DFT results

At the r2SCAN+rVV10 level, one Ga atom on suspended single-layer 1H-MoS<sub>2</sub> with two adjacent S2 double vacancies, each an empty column (where it lands, in a periodic sheet of 77 atoms) shows a highest filled level relative to the vacuum (on the atom's side) of -5.58 eV and a lowest empty level relative to the vacuum (on the atom's side) of -4.97 eV.

At the HSE06+rVV10 on r2SCAN+rVV10 geometries level, one Ca atom on free-standing pristine monolayer InSe (where it lands, in a periodic sheet of 64 atoms) (remark: the spin state depends on the k-mesh) shows a highest filled level relative to the vacuum (on the atom's side) of -3.65 eV and a lowest empty level relative to the vacuum (on the atom's side) of -3.06 eV.

At the HSE06+rVV10 on r2SCAN+rVV10 geometries level, one Nb atom on free-standing monolayer 1H-WSe2 with one W vacancy (where it lands from above, in a periodic sheet of 80 atoms) shows a highest filled level relative to the vacuum (on the atom's side) of -4.96 eV and a lowest empty level relative to the vacuum (on the atom's side) of -4.27 eV.

According to r2SCAN+rVV10, a single Cs atom on unsupported monolayer hexagonal BN with a six-atom ring hole passivated by 6 H, one per rim atom (where it lands, in a periodic sheet of 72 atoms) has a highest filled level relative to the vacuum (on the atom's side) of -2.28 eV and a lowest empty level relative to the vacuum (on the atom's side) of -1.63 eV.

At the HSE06+rVV10 on r2SCAN+rVV10 geometries level, isolated Ir atom on free-standing monolayer h-BN with a tetravacancy (one N and its 3 neighbours removed) whose 6 rim sites are occupied by O (where it lands, in a periodic sheet of 68 atoms) shows a highest filled level relative to the vacuum (on the atom's side) of -4.89 eV and a lowest empty level relative to the vacuum (on the atom's side) of -2.54 eV.

At the r2SCAN+rVV10 level, one Rh atom on a free-standing pristine WS<sub>2</sub> monolayer with the trigonal prismatic 1H structure (where it lands, in a periodic sheet of 81 atoms) shows a highest filled level relative to the vacuum (on the atom's side) of -5.17 eV and a lowest empty level relative to the vacuum (on the atom's side) of -4.80 eV.

At the HSE06+rVV10 on r2SCAN+rVV10 geometries level, one palladium atom on free-standing monolayer 1H-MoS<sub>2</sub> with a vacancy of one molybdenum and three of its sulfur neighbours (cut from the upper face) (where it lands from above, in a periodic sheet of 77 atoms) shows a highest filled level relative to the vacuum (on the atom's side) of -6.18 eV and a lowest empty level relative to the vacuum (on the atom's side) of -5.28 eV.

According to r2SCAN+rVV10, a single W atom on unsupported monolayer hexagonal BN with a six-atom ring hole passivated by 6 H, one per rim atom (where it lands, in a periodic sheet of 72 atoms) has a highest filled level relative to the vacuum (on the atom's side) of -4.36 eV and a lowest empty level relative to the vacuum (on the atom's side) of -2.33 eV.

At the HSE06+rVV10 on r2SCAN+rVV10 geometries level, single Pb atom on freestanding 1H-WS<sub>2</sub> monolayer with an S divacancy formed by removing the top and bottom S atoms of one column (where it lands, in a periodic sheet of 79 atoms) shows a highest filled level relative to the vacuum (on the atom's side) of -5.28 eV and a lowest empty level relative to the vacuum (on the atom's side) of -4.31 eV.

At the r2SCAN+rVV10 level, single Ru atom on freestanding 1H-WSe<sub>2</sub> monolayer with an Se divacancy formed by removing the top and bottom Se atoms of one column (where it lands, in a periodic sheet of 79 atoms) shows a highest filled level relative to the vacuum (on the atom's side) of -4.80 eV and a lowest empty level relative to the vacuum (on the atom's side) of -4.00 eV.

At the HSE06+rVV10 on r2SCAN+rVV10 geometries level, one Cs atom on free-standing monolayer 1H-MoSe2 with two Se vacancies, one in each face and as close as they can be (where it lands, in a periodic sheet of 79 atoms) shows a highest filled level relative to the vacuum (on the atom's side) of -4.55 eV and a lowest empty level relative to the vacuum (on the atom's side) of -3.39 eV.

According to HSE06+rVV10 on r2SCAN+rVV10 geometries, one Al adatom on free-standing monolayer 1H-MoS<sub>2</sub> with a 21.8° pentagon-heptagon tilt boundary containing S-S bonds (where it lands, in a periodic sheet of 120 atoms) (remark: the cell has a second, opposite boundary; the spin state depends on the k-mesh) has a highest filled level relative to the vacuum (on the atom's side) of -5.70 eV and a lowest empty level relative to the vacuum (on the atom's side) of -5.31 eV.